Computed values

Formula, Symmetry, Method, Remark, Result
Ag2Cr2VS6, C2/m, r2SCAN, -, Curie–Weiss temperature 166 K
La2Co2Zn2C, C2/m, r2SCAN, "The state that began with all its spins parallel has lost its moments, and lies 21 meV per spin above this order in r2SCAN, which is far less than parallel spins do in the model. So its spins don't follow the model, and none of these values can be relied on", Curie–Weiss temperature -322 K
NbMn4Ru, F-43m, r2SCAN, "With all its spins parallel, the crystal lies 215 meV per spin above this order in r2SCAN, which is far less than in the model. So its spins don't follow the model, and none of these values can be relied on", Curie–Weiss temperature -2200 K
Ba3CoRu2O9, Cmcm, r2SCAN, -, Curie–Weiss temperature 64 K
Ba4SrIn2, R-3m, r2SCAN, -, Curie–Weiss temperature 31 K
Zr8VSn2, Immm, r2SCAN, -, Curie–Weiss temperature 296 K
YMn2C2, Fddd, r2SCAN, -, Curie–Weiss temperature -106 K
Na2EuInSb2, Pmc21, r2SCAN+U, -, Curie–Weiss temperature -11 K
LaFe2Ga2B, P4/mmm, r2SCAN, "With all its spins parallel, the crystal lies 37 meV per spin above this order in r2SCAN, which is far more than in the model. So its spins don't follow the model, and none of these values can be relied on", Curie–Weiss temperature 179 K
berthierite (FeSb2S4), -, r2SCAN, -, Curie–Weiss temperature -156 K
EuZnH4, Pnma, r2SCAN+U, -, Curie–Weiss temperature 7.4 K
NbCoRu, P63/mmc, r2SCAN, -, Curie–Weiss temperature 94 K
YMn4Si2, P42/mnm, r2SCAN, -, Curie–Weiss temperature -1360 K
Sc2VAl3, R-3m, r2SCAN, -, Curie–Weiss temperature -675 K
EuBiO2F, P21/m, r2SCAN+U, -, Curie–Weiss temperature 0.17 K
TaMnP, Pnma, r2SCAN, -, Curie–Weiss temperature 168 K; spin-wave velocity along the slowest direction 24 km s⁻¹